Computed values

With DFT-r2SCAN, we obtain for Cr4ZrSc (space group I-4m2) a formation energy per atom of 0.15 eV atom⁻¹.

Calculations on InTi2 (space group Cmcm) with DFT-r2SCAN yield an average volume per atom of 18.7 Å^3/atom.

With DFT-r2SCAN, we obtain for RhMgGe (space group I4/mmm) an ε′(633 nm) of 1.3 and an imaginary part of the dielectric function at 633 nm of 18.

With DFT-r2SCAN, we obtain for Pt5PdMg6 (space group Cmmm) a Pd-4d N(EF) per eV per Pd atom of 0.083 and a Pt-5d N(EF) per eV per Pt atom of 0.098.